According to GGA-PBEsol, a (110)-oriented surface of LaIrP (space group I4_1md) (4.4 Å thick) has an average distance from each atom to its closest neighbor of 2.443 Å, a film thickness (nucleus to nucleus) of 3.004 Å and a shortest interatomic distance d_min of 2.211 Å.

According to MS2, a Pb substitutional on Sb (site 1 of 2) in Ge2Sb2Te5 (space group Cm) (1 of 8 replaced) (remark: doubtful: it includes the strain energy of another functional's geometry) has a ΔE_sub of -0.2 eV.

At the r²SCAN level, a (11-20)-oriented surface of Cd2PCl (space group P3m1) (6.4 Å thick) shows a specific surface energy of 0.3 J/m^2.

According to RPBE, a (100)-oriented surface of B11 TiAg (space group P4/nmm) (7.2 Å thick) has an electron work function of 3.1 eV.

At the GGA-PBE level, a two-dimensional crystal of Sn5GeS3Se3 (remark: doubtful) shows an ionization potential of 4.7 eV.

At the GGA-PBE level, a (100)-oriented surface of Ni3Fe (space group Pmmn) (8.1 Å thick) shows a magnetic moment of 1.2 Bohr magnetons per atom.

At the GGA-PBE level, a two-dimensional crystal of Ge4H (remark: doubtful: the gap is so narrow that the bands may be crossed or inverted) shows a calculated E_g^dir of 0.104 eV.

According to r²SCAN, Ga6PN5 (space group P31m) has a heat of formation of -0.5 eV/atom.